r2SCAN+SOC gives ThCu2Sn2 [P4/nmm] (ε_biax = -2% in the (001) plane) a density of states within about 0.2 eV of the Fermi level of 0.227 states/eV per atom. DFT-PBE predicts that HfNbGe2Si2 [C2] (+0.5% strain applied along the [010] axis) has a density of states within about 0.2 eV of the Fermi level of 0.289 states/eV per atom, an energy relative to the unstrained cell of 0.288 meV/atom and a uniaxial stress, positive in tension of 1.212 GPa. DFT-PBE gives PdPt3 [Fm-3m] a density of states within about 0.2 eV of the Fermi level of 0.957 states/eV per atom and a mean Fermi velocity of 4.706 10⁵ m/s. DFT (r2SCAN) gives ordered Ga0.2Al0.8 [I4/mmm] (remark: doubtful) a density of states within about 0.2 eV of the Fermi level of 0.370 states/eV per atom. DFT (r2SCAN) gives TaNbCN [P3m1] a density of states within about 0.2 eV of the Fermi level of 0.496 states/eV per atom and a mean Fermi velocity of 3.877 10⁵ m/s. DFT-PBE predicts that PdCoSi2 [P2_1/m] has a density of states within about 0.2 eV of the Fermi level of 0.323 states/eV per atom. DFT (r2SCAN) predicts that CdPbAsCl [P3m1] has a density of states within about 0.2 eV of the Fermi level of 0.208 states/eV per atom. DFT (LDA) gives PbReSe4 [P3m1] (at 1.5 gigapascals) a density of states within about 0.2 eV of the Fermi level of 0.858 states/eV per atom, a spin polarisation near the Fermi level of 6.62 % and a largest spin moment on one atom of 0.351 μB. DFT (LDA) gives 1T-TiSe2 (ε_biax = +3% in the (0001) plane) a density of states within about 0.2 eV of the Fermi level of 0.319 states/eV per atom, a mean Fermi velocity of 3.557 10⁵ m/s, an energy relative to the unstrained cell of 16.31 meV/atom and a mean in-plane stress, positive in tension of 4.233 GPa. PW91 predicts that D022 TaPd3 [I4/mmm] has a density of states within about 0.2 eV of the Fermi level of 0.365 states/eV per atom and a mean Fermi velocity of 5.348 10⁵ m/s. DFT-PBE predicts that ordered W0.25Mo0.75N [P-6m2] (ε_biax = -1.5% in the (0001) plane) has a density of states within about 0.2 eV of the Fermi level of 0.352 states/eV per atom, an energy relative to the unstrained cell of 10.33 meV/atom and a mean in-plane stress, positive in tension of -11.39 GPa. DFT-PBEsol gives InAlPSb [Pmm2] (at 1.5 GPa) a density of states within about 0.2 eV of the Fermi level of 0.362 states/eV per atom and a mean Fermi velocity of 9.487 10⁵ m/s. DFT-PBEsol predicts that NbSn2S6 [P-3m1] (at 3 GPa) has a density of states within about 0.2 eV of the Fermi level of 0.256 states/eV per atom. DFT (r2SCAN) gives C54 TiGe2 (shear strain of +3.6% between the [010] and [001] directions) a density of states within about 0.2 eV of the Fermi level of 0.328 states/eV per atom. DFT-PBEsol gives PtNiSi2 [Pmn21] (+1% uniaxial strain along [010]) a density of states within about 0.2 eV of the Fermi level of 0.263 states/eV per atom, an energy relative to the unstrained cell of 0.774 meV/atom and a uniaxial stress, positive in tension of 1.809 GPa. LAK gives CdSnSe2 [P4mm] (in the unit cell of CdSnS2) a density of states within about 0.2 eV of the Fermi level of 0.156 states/eV per atom and a mean Fermi velocity of 3.387 10⁵ m/s. DFT-PBEsol gives NiAgCu2In2 [P-6m2] (at 4.5 gigapascals) a density of states within about 0.2 eV of the Fermi level of 0.317 states/eV per atom. r2SCAN+D3(BJ) gives AgCuIn4 [I422] (+3% uniaxial strain along [001]) a density of states within about 0.2 eV of the Fermi level of 0.374 states/eV per atom, an energy relative to the unstrained cell of 2.203 meV/atom and a uniaxial stress, positive in tension of 0.779 GPa. PBE+D3 gives La2AgCuSi2 [P-6m2] (+1.6% uniaxial strain along [0001], other dimensions held) a density of states within about 0.2 eV of the Fermi level of 0.664 states/eV per atom, an energy relative to the unstrained cell of 1.929 meV/atom and a uniaxial stress, positive in tension of 1.519 GPa. DFT-PBE predicts that TmYAg2 [Fm-3m] (-1.5% biaxial strain in the (111) plane) has a density of states within about 0.2 eV of the Fermi level of 2.339 states/eV per atom, a mean Fermi velocity of 1.583 10⁵ m/s, a spin polarisation near the Fermi level of -72.83 %, a largest spin moment on one atom of 1.329 μB, an energy relative to the unstrained cell of 3.999 meV/atom and a mean in-plane stress, positive in tension of -1.766 GPa. DFT-PBEsol predicts that ZnWO3 [R-3c] has a density of states within about 0.2 eV of the Fermi level of 0.413 states/eV per atom. vdW-DF-cx predicts that MoRu [Pm-3m] has a density of states within about 0.2 eV of the Fermi level of 2.191 states/eV per atom, a mean Fermi velocity of 3.273 10⁵ m/s and a largest spin moment on one atom of 0.000 μB. DFT-PBE gives L21 TiRu2Al a density of states within about 0.2 eV of the Fermi level of 0.903 states/eV per atom, a mean Fermi velocity of 3.287 10⁵ m/s, a shear modulus (Hill average) of 93.52 GPa, a Young's modulus (Hill average) of 244.3 GPa, an elastic constant C11 of 332.8 GPa and an elastic constant C12 of 148.4 GPa. rev-vdW-DF2 predicts that NbMoSe2S2 [P3m1] has a density of states within about 0.2 eV of the Fermi level of 0.476 states/eV per atom. DFT (LDA) predicts that WPI [P-6m2] (at 8 GPa) has a density of states within about 0.2 eV of the Fermi level of 0.447 states/eV per atom. WC predicts that FeIrMn2 [Fm-3m] has a density of states within about 0.2 eV of the Fermi level of 0.919 states/eV per atom, a mean Fermi velocity of 3.079 10⁵ m/s, a spin polarisation near the Fermi level of 81.57 % and a largest spin moment on one atom of 2.691 μB. rVV10 gives GeAs2S2Te2 [R3m] (at 1.5 gigapascals) (remark: doubtful) a density of states within about 0.2 eV of the Fermi level of 0.074 states/eV per atom. DFT-PBE gives HfNb2MoN4 [P2/m] a density of states within about 0.2 eV of the Fermi level of 0.267 states/eV per atom. DFT (LDA) predicts that Ga3PAsSb [P3m1] (in the unit cell of Al3PAsSb) has a density of states within about 0.2 eV of the Fermi level of 0.033 states/eV per atom. DFT-PBE predicts that LiPtF6 [R-3] (+0.5% uniaxial strain along [0001]) has a density of states within about 0.2 eV of the Fermi level of 1.012 states/eV per atom, an energy relative to the unstrained cell of 0.017 meV/atom and a uniaxial stress, positive in tension of 0.177 GPa. DFT-PBEsol gives SiC [P6_3/mmc] a density of states within about 0.2 eV of the Fermi level of 0.105 states/eV per atom. LAK predicts that rock salt GaAs has a density of states within about 0.2 eV of the Fermi level of 0.545 states/eV per atom, a mean Fermi velocity of 8.951 10⁵ m/s and an energy relative to the zinc blende structure of 579.0 meV/atom.